Computed values

* As4CoO32Pr8V3 in I-42m: r2SCAN meta-GGA density ρ 5.06 g/cm³